At the LAK on r²SCAN geometries level, an O atom (bonded to 2 In and 1 Zn; 3.45 Å from the defect) at an O vacancy holding one H (charge +1; as H on metal; the missing O was bonded to 1 In, 2 Ga and 1 Zn; nearest metals Ga at 1.8 Å, Zn at 2.1 Å, In at 2.3 Å, Ga at 2.3 Å and Ga at 3.4 Å) in amorphous-phase InGaZnO4 (remark: such values missed their lab check; a learned potential made the glass) shows a ¹⁷O NMR quadrupolar coupling parameter C_Q of 4.34 MHz.